DFT results

formula	space group	case	theory	result
Cu3Co intermetallic	Imm2	-	MACE-MPA-0 (machine-learned potential)	bulk elastic modulus 145 GPa
NaH2As3O9	P-1	(001) plane strained biaxially by +1%	r2SCAN+rVV10	electron effective mass 0.52 m_0
TiNbRu4Al2	P4/mmm	-	DFT-r2SCAN	cell volume per atom 14.2 Å³ per atom
tungsten molybdenum telluride WMoTe4	P-6m2	(0001) plane strained biaxially by -0.5%	rev-vdW-DF2	theoretical energy gap 0.72 eV